When a Zn atom (bonded to 4 O; 3.20 Å from the defect) at interstitial H (charge +1; as a hydroxyl; nearest metals Zn at 2.5 Å, In at 2.6 Å, In at 2.7 Å, In at 3.1 Å and Zn at 3.1 Å) in amorphous In-Zn-O with In:Zn = 2:1 is calculated with LAK on r2SCAN geometries (remark: such values missed their lab check; a learned potential made the glass; includes a lasting rearrangement of the glass), the quadrupole coupling C_Q of ⁶⁷Zn is -22.6 MHz.
We ran DFT (r2SCAN) on a Zn atom (bonded to 4 O; 2.45 Å from the defect) at interstitial H (charge -1; as H on metal; nearest metals Zn at 1.6 Å, Zn at 1.7 Å, Zn at 2.4 Å, Zn at 2.4 Å and Zn at 3.0 Å) in amorphous Ga-Zn-O with Ga:Zn = 1:5 (remark: such values missed their lab check; a learned potential made the glass; usually not the lowest form at this charge) and found that its quadrupole coupling C_Q of ⁶⁷Zn is 36.4 MHz and its field-gradient asymmetry η is 0.14.
When a Zn atom (bonded to 4 O; 3.37 Å from the defect) at an O vacancy (charge 0; the missing O was bonded to 1 Ga and 3 Zn; nearest metals Zn at 1.4 Å, Ga at 1.7 Å, Zn at 1.9 Å, Zn at 2.4 Å and Zn at 3.4 Å) in amorphous Ga-Zn-O with Ga:Zn = 1:2 is calculated with LAK on r2SCAN geometries (remark: such values missed their lab check; a learned potential made the glass), the quadrupole coupling C_Q of ⁶⁷Zn is -13.6 MHz.
We ran LAK on r2SCAN geometries on a Zn atom (bonded to 5 O; to 6 O without the defect; 2.55 Å from the defect) at an O vacancy with one H 3.7 Å away (charge -1; as H on metal; the missing O was bonded to 4 In; the metals nearest to the vacant site are Ga at 1.7 Å, In at 1.7 Å, In at 1.8 Å, In at 3.2 Å and Zn at 3.6 Å) in amorphous In-Ga-Zn-O (In:Ga:Zn = 4:1:1) (remark: such values missed their lab check; a learned potential made the glass; it may ionize in a larger cell; metals trap two of the electrons, and in HSE06 such forms are almost never as stable as charge +1) and found that its quadrupole coupling C_Q of ⁶⁷Zn is 18.4 MHz.
We ran HSE06 on r2SCAN geometries on a Zn atom (bonded to 4 O at 1.93 to 2.02 Å) in amorphous In-Zn-O with In:Zn = 1:3 (defect-free, melt-quenched sample 6) (remark: such values missed their lab check; a learned potential made the glass) and found that its quadrupole coupling C_Q of ⁶⁷Zn is 13.4 MHz.
When a Zn atom (with a share of the trapped electrons; neighbours O at 2.01, 2.16 and 2.20 Å; nearest metal Zn at 2.39 Å; 2.74 Å from the defect) at interstitial H (charge -1; as a hydroxyl; nearest metals Zn at 2.3 Å, Zn at 2.5 Å, Ga at 2.6 Å, Ga at 2.6 Å and Zn at 2.7 Å) in amorphous In-Ga-Zn-O (In:Ga:Zn = 1:3:6) is calculated with DFT (r2SCAN) (remark: such values missed their lab check; a learned potential made the glass; it may ionize in a larger cell; metals trap two of the electrons, and in HSE06 such forms are almost never as stable as charge +1), the quadrupole coupling C_Q of ⁶⁷Zn is 25.0 MHz and the field-gradient asymmetry η is 0.76.
We ran HSE06 on r2SCAN geometries on a Zn atom (bonded to 4 O; 3.08 Å from the defect) at an O vacancy (charge 0; the missing O was bonded to 3 Ga; nearest metals Ga at 1.4 Å, Ga at 1.6 Å, Ga at 2.0 Å, Ga at 2.8 Å and Zn at 3.1 Å) in amorphous Ga-Zn-O with Ga:Zn = 5:1 (remark: such values missed their lab check; a learned potential made the glass) and found that its quadrupole coupling C_Q of ⁶⁷Zn is -26.9 MHz.
When a Zn atom (bonded to 4 O; 3.97 Å from the defect) at an O vacancy holding two H (charge +2; as one H on metal and a hydroxyl; the missing O was bonded to 2 Ga and 1 Zn; nearest metals Zn at 1.7 Å, Ga at 1.8 Å, Ga at 3.0 Å, Ga at 3.1 Å and Ga at 3.6 Å) in amorphous Ga-Zn-O with Ga:Zn = 1:1 is calculated with LAK on r2SCAN geometries (remark: such values missed their lab check; a learned potential made the glass; includes a lasting rearrangement of the glass), the quadrupole coupling C_Q of ⁶⁷Zn is 15.7 MHz.
We ran DFT (r2SCAN) on a Zn atom (bonded to 4 O; 2.91 Å from the defect) at interstitial H (charge -1; as a hydroxyl; nearest metals Ga at 2.3 Å, Ga at 2.4 Å, In at 2.8 Å, In at 2.8 Å and Zn at 2.9 Å) in amorphous In-Ga-Zn-O (In:Ga:Zn = 1:1:2) (remark: such values missed their lab check; a learned potential made the glass; it may ionize in a larger cell; metals trap two of the electrons, and in HSE06 such forms are almost never as stable as charge +1; includes a lasting rearrangement of the glass) and found that its quadrupole coupling C_Q of ⁶⁷Zn is -22.6 MHz and its field-gradient asymmetry η is 0.50.
We ran HSE06 on r2SCAN geometries on a Zn atom (bonded to 4 O at 1.93 to 2.01 Å) in amorphous In-Ga-Zn-O (In:Ga:Zn = 2:1:3) (defect-free, melt-quenched sample 3) (remark: such values missed their lab check; a learned potential made the glass) and found that its quadrupole coupling C_Q of ⁶⁷Zn is 25.0 MHz.
When a Zn atom (bonded to 5 O; to 4 O without the defect; 2.68 Å from the defect) at interstitial H (charge -1; as a hydroxyl; nearest metals In at 2.7 Å, Zn at 2.7 Å, Zn at 2.7 Å, Ga at 2.9 Å and Zn at 3.0 Å) in amorphous In-Ga-Zn-O (In:Ga:Zn = 2:1:2) is calculated with HSE06 on r2SCAN geometries (remark: such values missed their lab check; a learned potential made the glass; metals trap two of the electrons, and in HSE06 such forms are almost never as stable as charge +1; includes a lasting rearrangement of the glass), the quadrupole coupling C_Q of ⁶⁷Zn is 27.5 MHz.
When a Zn atom (bonded to 4 O; 3.96 Å from the defect) at interstitial H (charge +1; as a hydroxyl; nearest metals Zn at 2.5 Å, In at 2.5 Å, In at 2.8 Å, In at 2.9 Å and Ga at 2.9 Å) in amorphous In-Ga-Zn-O (In:Ga:Zn = 3:1:2) is calculated with DFT (r2SCAN) (remark: such values missed their lab check; a learned potential made the glass), the quadrupole coupling C_Q of ⁶⁷Zn is 16.5 MHz and the field-gradient asymmetry η is 0.12.